{"compound": "amorphous InGaZnO4 with a low mass density of 5.24 g cm⁻³", "system": "O atom (bonded to 2 Ga and 1 Zn; 3.98 Å from the defect) at an O vacancy (charge 0; the missing O was bonded to 1 In, 1 Ga and 2 Zn; nearest metals Ga at 1.5 Å, In at 1.9 Å, Zn at 2.4 Å, Zn at 2.5 Å and Zn at 3.6 Å)", "method": "r2SCAN meta-GGA", "remark": "not checked against measurements; a learned potential made the glass; with the core hole its sign may differ", "initial-state O 1s core-level shift (CLS) from the mean O binding energy in the defect-free film [eV]": 0.03, "O 1s binding energy shift without final-state effects, relative to the same atom in the absence of the defect [eV]": -0.03}